Compound  Symmetry  Functional  Result  experiment
Ir₂Si₂U  P4/nmm  DFT-PBE  ΔH_f -0.8 eV per atom  -
CrMn₂O₈V  Immm  r2SCAN+U  highest magnetic moment on any atom 2.54 μ_B; μ_0M_s 0.00 T; ferromagnetic stabilization energy relative to the lowest competing magnetic order -19.9 meV per magnetic atom  -
BeGeSr  P4/nmm  DFT-r2SCAN  crystal density 4.40 g/cm³; energy relative to competing phases 105 meV atom⁻¹; E_coh per atom 3.53 eV per atom; total density of states (TDOS) at E_F 0.08 per eV per atom  -
C₃N₂Ti₂V₃  I4/mmm  DFT-r2SCAN  crystal density 5.66 g/cm³; energy relative to competing phases 59 meV atom⁻¹; E_coh per atom 6.66 eV per atom; total density of states (TDOS) at E_F 0.52 per eV per atom  -
CuLi₂Sb  F4̄3m  HSEsol  magnetic moment 0.0 Bohr magnetons per atom  -
As₂Li₂Pd₂Y  R3̄m  DFT-r2SCAN  average volume per atom 17 Å³/atom  -
Rb3ScF6  P21/c  DFT-HSE06  calculated smallest valence-to-conduction band separation at the same k-point 8.69 eV  -
O₂Ti  Cm  DFT-r2SCAN  crystal density 3.91 g/cm³; energy relative to competing phases 104 meV atom⁻¹; E_coh per atom 6.68 eV per atom  O2Ti (phase not stated): cohesive energy = 435 kcal/mol; O2Ti (rutile, P42/mnm): density = 4.2 g/cm³ (293 K)